Within r²SCAN + T-matrix and Boltzmann transport, P on Se's site in zinc-blende ZnSe in F-43m (charge -1, no free-carrier scattering, 1e20 defects/cm³) (remark: this method missed its lab check on dopants that give free carriers; the defect's scattering is probably a little low) is found to have a mean phonon-defect scattering rate (0.5 THz) of 0.011 ns⁻¹, a mean phonon-defect scattering rate (1 THz) of 0.23 ns⁻¹, a mean phonon-defect scattering rate (1.5 THz) of 1.8 ns⁻¹, a mean phonon-defect scattering rate (2 THz) of 16 ns⁻¹ and a mean phonon-defect scattering rate (3 THz) of 53 ns⁻¹.